Calculated properties

Crystal	Symmetry	System	Theory	Remark	Result
V_O near the a-SiO2/a-InGaZnO4 interface	-	distance from interface 2 into the amorphous InGaZnO4: 0.7 Å	TASK	one site in one model; one charge is only metastable; the glass itself may hold the carrier; the defect moves or rebonds away from this site; a lower structure may be missing; the same calculation in HSE06 missed its lab check	trap energy E_T − E_V for the +2/+1 transition, with respect to the a-InGaZnO4 valence band 2.95 eV; trap energy E_T − E_V for the +2/0 transition, with respect to the a-InGaZnO4 valence band 2.56 eV
initially bare TiN(100), after adsorbing 2.8 S per nm²	-	reaction S(g) → S(surface), 0.71 nm² cell	RPBE//r²SCAN+rVV10	not checked against measurements; a rebuilt layer, which a real surface needn't reach	integral reaction energy at this coverage, averaged from zero coverage -3.45 eV
V_Si defect in the near-interface region of SiO2-on-Si0.5Ge0.5(001) with Si0.5Ge0.5 pseudomorphically strained to Si	-	a-SiO2 side, 0.6 Å from interface 1, local coordination 1 Ge + 2 O + 1 Si	HSE06	one site in one model; its rebonding leaves an atom further out short of a bond; this method missed its lab check	Fermi contact coupling of 73Ge at the atom carrying the most spin, charge state -1 -149.5 MHz
V_O + 2H defect close to the orthorhombic Hf0.5Zr0.5O2(100)/amorphous SiO2 interface	-	distance from interface 1 into the amorphous SiO2: 0.6 Å	r2SCAN	one site in one model; includes a wider rearrangement of the stack; the passivant doesn't stay bonded at the defect; not checked against measurements	binding energy (positive if bound) relative to 2 separate atoms of interstitial H 2.8 Å into the amorphous SiO2 (Fermi level at the VBM of orthorhombic Hf0.5Zr0.5O2) -0.08 eV
the reaction SiH4* → SiH3* + H* on Si-terminated NbSi2(10-12) precovered with 13.7 Si per nm²	-	1.53 nm² cell	optB88-vdW//rev-vdW-DF2	not checked against measurements; the layer has a lower arrangement that the search missed	surface reaction energy ΔE, each adsorbate in its own cell -0.88 eV
amorphous ternary oxide containing gallium and zinc in a mole ratio of 1 to 5	-	Zn atom (bonded to 4 O at 1.94 to 2.07 Å) (the higher in coupling of 2 such), defect-free, melt-quenched sample 4	r2SCAN	such values missed their lab check; a learned potential made the glass	QCC C_Q for Zn-67 23.5 MHz; η_Q 0.22
cubic Rh	#225	cleavage through a sheet of Os on Rh sites in the (111) plane, Os at the cleaved surface after relaxation, Os areal density 4.0 nm⁻², i.e. 1 per 4 in-plane primitive cells, uncharged cell, interlayer spacing 2.19 Å at the cut	r2SCAN	r2SCAN probably overstates the clean faces' magnetism	electron work function (of the face with Os) 5.2 eV
ZrN	Fm-3m	in biaxial tension in (100), equal strains in the plane, free along its normal	r2SCAN	past the first instability in r2SCAN	average in-plane true stress at 10% biaxial strain 32.9 GPa; average in-plane true stress at 12% biaxial strain 34.6 GPa; average in-plane true stress at 14% biaxial strain 35.0 GPa; average in-plane true stress at 16% biaxial strain 34.9 GPa; average in-plane true stress at 18% biaxial strain 34.4 GPa; average in-plane true stress at 20% biaxial strain 33.3 GPa